[PBEsol] Sn₃GeO₈ (No. 71), antimony replacing tin (SbSn) (site 2 of 2), 1 in 6: a = 6.313 Å, unit-cell edge length b = 6.673 Å, length of lattice vector c = 6.661 Å, ⟨d⟩ from the doped site to its 6 NNs = 2.054 Å, change in average atomic volume = 1.555 %
[PBE] MgCoO₂ (No. 31) (remark: not the ground state): E_f = -1.61 eV/atom
[PBEsol] Hf₃Zr (No. 25): density of states N(E) averaged over approximately EF ± 0.4 eV = 0.938 states/eV per atom
[HSE06@PBE] (112̄0) NaKCl₂ surface (No. 166), 6.4 Å film: electron affinity = 1.48 eV
[revTPSS] InAl₅ (No. 12), neutral missing aluminum atom (VAl) (site 1 of 3), 36-atom cell, In-rich (remark: doubtful: it includes the strain energy of another functional's geometry): energy of formation = 0.78 eV
[MACE-MPA-0 (machine-learned potential)] SnPbGeSiO₈ (No. 47): volume per atom = 11.4 Å³ per atom
[WC] (110) Pb₂SSe surface (No. 123), 6.0 Å film: ionization potential (IP) = 4.38 eV
[PET-MAD-S 1.6+D3(BJ) (machine-learned potential)] Sb₂SeTe₂ (No. 160), sheet, 3 layers: energy of cleavage = 0.39 J/m²
[r²SCAN] K5Ca2P3 (I4/mmm): Voigt–Reuss–Hill shear modulus = 16.13 GPa, Hill-averaged Young's modulus = 39.81 GPa, C11 = 49.86 GPa, C12 = 15.73 GPa, C13 = 12.77 GPa, C33 = 43.20 GPa
[PBE+D4] In2Te3 (R-3m), sheet, 1 layer: workfunction = 5.30 eV
[PBE] IrCuAl₂, (110) film, about 8 Å thick, with Ti for the outermost Al: workfunction = 4.20 eV
[PBE] Ni2InSb (Pmn21), (100) surface, 7.6 Å film: workfunction = 4.38 eV
[LDA] NbReB₄ (No. 187), neutral missing boron atom (VB) (site 1 of 6), 48-atom cell: mean outward displacement of first-shell atoms from the defect site = 0.086 Å, displacement d_max of the most displaced host atom = 0.104 Å
[PBE] TaS2, sheet (remark: doubtful): density of states N(E) averaged over approximately EF ± 0.4 eV = 0.607 states/eV per atom
[PBE+D3(BJ)] CaCdZn₂Br₈ (No. 2): average distance from Ca to its 6 nearest neighbors = 2.851 Å
[HSE06@PBE] MoSSe (No. 8), sheet, 1 layer: electron affinity = 3.58 eV
[PBEsol] PdNiGeSi (Pmm2), (110) surface, 7.0 Å film: workfunction = 4.83 eV
[PBE] W₃GeSi₅ (No. 8), arsenic replacing silicon (AsSi) (site 1 of 5), 1 in 15: density of states N(E) averaged over approximately EF ± 0.4 eV = 0.184 states/eV per atom
[PBE] (112̄0) In₂AsSb surface (No. 166), 4.1 Å film: mean nearest-neighbour distance = 2.720 Å, separation of the film's two opposite outermost atomic planes = 2.815 Å, smallest interatomic separation = 2.673 Å
[PBEsol] C11b molybdenum disilicide: a = 3.190 Å, length of lattice vector c = 7.821 Å, ρ_calc = 6.347 g cm⁻³, mean nearest-neighbour distance = 2.586 Å, smallest interatomic separation = 2.580 Å; vs measured: a = 3.2, c = 7.85 Å (tetragonal), density 6.25 g/cm³ (tetragonal)
[LDA] WMoS₃Se (No. 6), sheet, 2 layers: theoretical smallest valence-to-conduction band gap at the same k-point = 1.311 eV
[PET-OMat-S (machine-learned potential)] NbTaC (P3m1), (11-20) surface, 7.8 Å film: surface energy γ = 3.08 J/m²
[r²SCAN] Cs2CdHgF6 (Fm-3m) (remark: doubtful: it includes the strain energy of another functional's geometry): ΔE_mix vs. Pm3̄m CsHgF₃ and Pm3̄m CsCdF₃ = 0.811 meV/atom
[r²SCAN] ScNi₂ (No. 227), silver replacing nickel (AgNi), 1 in 16: density of states N(E) averaged over approximately EF ± 0.4 eV = 0.746 states/eV per atom